Crystal  Space group  System  Theory  Remark  Result
4H-SiC(0001) with one OH bonded to every surface silicon atom  -  etch step (*C)3Si(OH) + HCl(g) → (*C)2SiCl(OH) + *CH (HCl breaking the Si-C back bond), 0.98 nm² supercell  RPBE//r2SCAN+rVV10  r2SCAN+rVV10 missed its lab check on barriers; on the hexagonally stacked one of this polytype's two terraces  activation barrier (from the adsorbed state) 4.26 eV; transition-state energy (relative to the separated reactants) 4.28 eV; reverse barrier 0.42 eV
polar orthorhombic (Pca21) ZrO2 with N on 3.12% of the anion sites and H on 3.12% of the anion sites  -  fully relaxed Zr$_{32}$O$_{60}$N$_2$H$_2$ supercell  r2SCAN+rVV10  -  mean static permittivity (at fixed strain) 24.9; static permittivity along the long axis a (at fixed strain) 21.5; static permittivity along b (at fixed strain) 25.6; static permittivity along the polar axis c (at fixed strain) 27.6
TiAl$_3$  I4/mmm  substitutional Ti on the Al sublattice paired with a single Al vacancy, Al3Ti-type structure  RPBE + transition-state theory with r2SCAN vibrations  the same calculation in r2SCAN missed its lab check on diffusion in compounds; its lowest form is Ti vacancy plus 2 × Ti on Al's site; uses lower magnetic states in which it wasn't relaxed  log10 of the defect's own diffusion coefficient in cm²/s at 300 °C (in the basal plane) -13.9
gas-phase dissociative ionization e⁻ + Se(OEt) → Se⁺ + OEt + 2 e⁻  -  -  B2GP-PLYP-D3(BJ)//ωB97X-D3(BJ)  not checked against measurements; a structure keeps a stray imaginary mode  thermochemical threshold energy at 0 K 12.01 eV
third transition state in the aqueous oxidation of the In-N bond of In(OH)2(H2O)-NH2 (a cluster model of InN) by Br2  -  3 further explicit waters, etchant at 1 mol/L, multistep oxidation; at this point: In-Br forms  B3LYP-D4/C-PCM  -  In-N distance (bond to the leaving group) 2.355 Å; magnitude of the imaginary frequency 59 cm-1; In-Br distance (forming bond) 3.351 Å; angle between the forming bond and the bond to the leaving group 69 degrees
gaseous HfCp(NMe2)2  -  name: (cyclopentadienyl)bis(dimethylamido)hafnium  ωB97M-V//ωB97X-D3(BJ)  more diffuse functions might bind the anion more; the ion is at best metastable  Hf 5d share of the extra electron's orbital in the relaxed anion 55 %; Hf 6s share of the extra electron's orbital in the relaxed anion 24 %; C 2p share of the extra electron's orbital in the relaxed anion 13 %; share of the extra electron's orbital in the relaxed anion that lies outside the free atoms' occupied shells 6 %; root-mean-square radius of the extra electron's orbital in the relaxed anion 2.4 Å
gaseous HfMe2  -  name: dimethylhafnium  r2SCAN-D4//ωB97X-D3(BJ)  not checked against measurements; the spin-orbit correction may lower a closed shell slightly too much  vertical ionization energy 6.53 eV; adiabatic ionization energy 6.23 eV; vertical electron affinity 0.40 eV; adiabatic electron affinity 0.42 eV
Pb single atom + 2 V_S (adjacent, both top layer) in free-standing 1H-MoS$_2$ monolayer  -  -  rev-vdW-DF2 on r2SCAN+rVV10 geometries  the same calculation in r2SCAN+rVV10 missed its lab check  binding energy (at its deepest site, against the free atom, positive if bound) 3.26 eV; energy relative to the free atom (at the transition state for passing through) 2.92 eV; energy relative to an adatom on the pristine sheet (at its deepest site) -2.09 eV; energy relative to an adatom on the pristine sheet (at the transition state for passing through) 4.08 eV
gaseous GeH2(PMe3)  -  name: dihydrido(trimethylphosphine)germanium  r2SCAN-D4//ωB97X-D3(BJ)  not checked against measurements; the ion is at best metastable  anion vertical detachment energy (the anion is in loosely held pieces) 1.52 eV
vitreous Si$_4$O$_5$N$_2$  -  one CH4 molecule  rev-vdW-DF2 on r2SCAN+rVV10 geometries  not checked against measurements; a learned potential made the glass  solution energy at the lowest site (from the free gas, negative if bound, median over 5 cells) 0.00 eV
the reaction SiI2CH2CHCH2* → CH2CHCH2* + SiI2* on Si-terminated CoSi2(111)  -  -  harmonic transition-state theory on r2SCAN+rVV10//rev-vdW-DF2  the same calculation in rev-vdW-DF2 missed its lab check on barriers  log10 of the forward rate constant in s⁻¹ (200 °C) 4.8; log10 of the forward rate constant in s⁻¹ (300 °C) 6.4; log10 of the forward rate constant in s⁻¹ (400 °C) 7.5; log10 of the backward rate constant in s⁻¹ (300 °C, per site at unit coverages) 7.0
the gas-phase reaction CH3C(CH2)OH → CH3C(CH2)O + H  -  -  ωB97M-V//PBE0-D3(BJ)  -  reaction enthalpy at 298 K 352.7 kJ/mol
CH$_3$NCH$_2$(ads) on the mixed Ni–Si termination of NiSi(010) (unit cell edges b < a < c)  -  -  RPBE//rev-vdW-DF2  the same calculation in rev-vdW-DF2 missed its lab check  adsorption energy (negative if bound) -1.50 eV; formation energy (against CH4(g), NH3(g) and H2(g)) 1.82 eV
adsorbate-free β-Ga$_2$O$_3$(010)  -  surface O atom (bonded to 2 Ga, and to Hf of the adsorbate; 0.1 Å above the adsorbate-free surface's top heavy atom) beside the adsorbed product of the step HfCl4 → HfCl3* + Cl*, surface concentration Γ = 0.73 nm⁻²  r2SCAN on r2SCAN+rVV10 geometries  the surface is metastable, as it has a lower form; the product may have lower forms  Bader charge of O (ground state) -1.27 e; Bader charge of O (with the core hole, counting its charge) -0.78 e
zinc blende Al0.75Sc0.25N with Zr on 6.25% of the cation sites and compensating vacancies on 2.08% of the cation sites  -  stress-free, one quasi-random Al32Sc12Zr3N48 cell  r2SCAN+rVV10  -  mean Bader charge of Al 2.48 e; mean Bader charge of Sc 1.86 e; mean Bader charge of Zr 2.24 e; mean Bader charge of N -2.26 e
amorphous Al$_2$O$_3$ with 7.2×10¹⁴ OH/cm²  -  MoCl5 adsorbed on a full inhibitor layer of dichlorodimethylsilane (bound by SiMe2Cl2 + H* → SiC2H6Cl* + HCl; 3.6 per nm²), 1.11 nm² surface unit cell  HSE06-D3(BJ)//r2SCAN+rVV10  not checked against measurements; one patch of a glass that a learned potential made; the slab has a lower form  molecular adsorption energy (negative if bound) -0.64 eV
dissociative electron capture by gaseous BClI$_2$ to give BI$_2$ + Cl⁻  -  -  B2GP-PLYP-D3(BJ)//ωB97X-D3(BJ)  not checked against measurements  thermochemical threshold energy at 0 K 1.38 eV
polar orthorhombic (Pca21) ZrO2 with N on 3.12% of the anion sites and F on 3.12% of the anion sites  -  0 GPa, relaxed Zr$_{32}$O$_{60}$N$_2$F$_2$ supercell, single domain, 1-axis on the long axis, 3-axis on the polarization vector as defined from cubic fluorite  DFT-PBEsol  not checked against measurements  piezoelectric constant d33 -1.7 pm/V; piezoelectric constant d31 -2.3 pm/V; piezoelectric constant d32 -2.9 pm/V; piezoelectric constant d15 -3.2 pm/V; piezoelectric constant d24 8.8 pm/V; piezoelectric constant d33,f of a clamped film (along c) -3.35 pm/V
the reaction SiH2Cl* → SiHCl* + H* on Si-terminated MnP-type RhSi(011) (axes b < a < c)  -  -  harmonic transition-state theory on r2SCAN+rVV10//rev-vdW-DF2  the same calculation in rev-vdW-DF2 missed its lab check on barriers  log10 of the forward rate constant in s⁻¹ (200 °C) 9.3; log10 of the forward rate constant in s⁻¹ (300 °C) 10.0; log10 of the forward rate constant in s⁻¹ (400 °C) 10.6; log10 of the backward rate constant in s⁻¹ (300 °C, per site at unit coverages) 8.8
m-HfO$_2$  -  interstitial Ir atom, μ$_{tot}$(q = +3) = 0 μB, μ$_{tot}$(q = +2) = 1 μB  DFT-HSE06  a lower electronic state was found; the host also self-traps holes; such barriers missed their lab check, and real ones can be far lower  classical capture barrier from the configuration-coordinate curves (hole capture at charge +2) 0.00 eV; Marcus capture barrier (hole capture at charge +2) 0.01 eV
reaction SnH$_2$Br$_2$(g) + e⁻ → SnH$_2$Br⁺(g) + Br(g) + 2e⁻  -  -  r2SCAN-D4//ωB97X-D3(BJ)  not checked against measurements  thermochemical threshold energy at 0 K 11.11 eV
reaction Cu(dmap)* → Cu(CH3N(CH3)CH2CH(CH2)O)* + H* on Al-terminated θ-CuAl2(001)  -  dmap: 1-dimethylamino-2-propoxide  harmonic transition-state theory on optB88-vdW//rev-vdW-DF2  the same calculation in rev-vdW-DF2 missed its lab check on barriers  log10 of the forward rate constant in s⁻¹ (200 °C) -2.7; log10 of the forward rate constant in s⁻¹ (300 °C) 0.0; log10 of the forward rate constant in s⁻¹ (400 °C) 2.0; log10 of the backward rate constant in s⁻¹ (300 °C, per site at unit coverages) 0.1
interstitial N at the Σ5 (310)[001] symmetric tilt grain boundary in L12 Al3Sc  -  one solute atom per 1.06 nm²  RPBE  not checked against measurements  Rice-Wang change in the work of separation per solute atom (negative if embrittling) (solute at its most stable site on either fracture surface) -0.13 eV
rutile TiO2 with 1 B for Ti and 1 interstitial H in 8 formula units  -  lowest arrangement found, stress-free, space group P1, the ideal rutile cell's axes a ≤ b  DFT (LDA)  the same calculation in r2SCAN+rVV10 missed its lab check; the cell is polar, so this may be a frozen ferroelectric's response; undoped rutile TiO2 comes out much too soft  soft-mode frequency along a 87 cm-1; soft-mode frequency along b 124 cm-1; soft-mode frequency along c 155 cm-1; soft-mode share of the ionic permittivity along a 0.17; soft-mode share of the ionic permittivity along b 0.24; soft-mode share of the ionic permittivity along c 0.15
gaseous InMe(nBu)  -  name: butyl(methyl)indium  ωB97M-V//ωB97X-D3(BJ)  -  In 5p share of the extra electron's orbital in the relaxed anion 38 %; In 5s share of the extra electron's orbital in the relaxed anion 29 %; C 2p share of the extra electron's orbital in the relaxed anion 20 %; H 1s share of the extra electron's orbital in the relaxed anion 4 %; C 2s share of the extra electron's orbital in the relaxed anion 4 %; share of the extra electron's orbital in the relaxed anion that lies outside the free atoms' occupied shells 5 %
single gas-phase pair of neutral K and Te atoms  -  lowest potential curve found, separated-atom asymptote set to zero  scalar-relativistic ωB97M-V  not checked against measurements  interaction energy (2 Å apart) 3.870 eV; interaction energy (2.2 Å apart) 0.886 eV; interaction energy (2.4 Å apart) -0.730 eV; interaction energy (2.6 Å apart) -1.553 eV
Mg and Hf co-doped wurtzite AlN (12.5% and 12.5% of cation sites, respectively)  -  cell relaxed to zero stress, single Al$_{36}$Mg$_6$Hf$_6$N$_{48}$ SQS, lowest-energy polarization inversion path found with no imposed uniformity, 48 f.u.  r2SCAN+rVV10  not checked against measurements  switching barrier 66.2 meV per formula unit
amorphous-phase InGaZnO$_4$  -  In atom (bonded to 5 O; to 6 O without the defect; 2.52 Å from the defect) at an O vacancy holding one H (charge +1; as H on metal; the missing O was bonded to 1 In, 1 Ga and 1 Zn; nearest metals Ga at 2.0 Å, Zn at 2.0 Å, In at 2.5 Å, Zn at 3.2 Å and In at 3.4 Å)  HSE06 on r2SCAN geometries  such values missed their lab check, which had only other elements; a learned potential made the glass  quadrupole coupling C_Q of ¹¹⁵In -163 MHz
single Rh adatom at an A-type step on Rh(111) with 50% Co in the edge row, at every other site  -  -  RPBE  the same calculation in r2SCAN+rVV10 missed its lab check on metal adatoms; the added element's arrangement is assumed  adsorption energy at the step's foot, from the free atom (negative if bound) -4.733 eV
one Au atom on free-standing graphene with a divacancy  -  -  r2SCAN+rVV10  not checked against measurements; leaving the opening costs more  barrier to pass through the sheet from where it lands 0.00 eV
alpha-quartz SiO2  P3221  interstitial Ag, net spin 1 μB at charge 0 and 0 μB at charge -1, in a metastable form at charge -1  DD-r2SCAN  one charge is never the lowest (negative U); such barriers missed their lab check, and real ones can be far lower  classical capture barrier from the configuration-coordinate curves (electron capture at charge 0) 0.32 eV; Marcus capture barrier (electron capture at charge 0) 0.28 eV
Ga-substituted PtSi(011) (Si-terminated, one Si → Ga, site depth 1.9 Å)  -  c > a > b cell setting  rev-vdW-DF2  -  height of Ga above the clean surface's top atoms -1.93 Å; displacement of Ga from the lattice site 0.08 Å; distance from Ga to the nearest Pt 2.52 Å; distance from Ga to the nearest Si 2.76 Å; Bader charge of Ga 0.67 e; largest displacement of a host atom 0.14 Å